DFT results

formula & space group & case & method & result \\
\hline
ordered YGa0.5Al0.5N2 & C2/m & - & DFT-HSE06 & computed smallest direct gap 2.766 eV \\
SiNH6F & R3m & - & DFT (LDA) & computed band gap 4.75 eV \\
Cu3AgTiTe4 & I222 & -1.6% biaxial strain in the (001) plane & PET-OMAD-S (machine-learned potential) & energy relative to the unstrained cell 2.655 meV/atom; mean in-plane stress, positive in tension -1.121 GPa \\
HfCoNiSi3 & R3m & - & PBEsol+DMFT & largest lasting moment of a d shell in the paramagnet 0.052 μB; largest instantaneous moment of a d shell 1.321 μB; mass enhancement of the quasiparticles 1.067 \\
Al4Cu5 & I4/mmm & - & DFT-PBEsol & energy of formation -0.16 eV/atom \\
AlLiTe2 & I-42d & - & DFT-PBEsol & hole mass (harmonic mean over directions) 0.413 m_e \\
Ta2O5 & Pbam & [100] axis strained uniaxially by -1% & DFT-r2SCAN & longest distance from O to its first shell of neighbours 2.048 Å \\
BiTi2Sb3 & Fmm2 & -0.5% isotropic strain within the (001) plane & GAM & density of states within about 0.2 eV of the Fermi level 0.482 states/eV per atom; energy relative to the unstrained cell 1.035 meV/atom; mean in-plane stress, positive in tension -0.888 GPa \\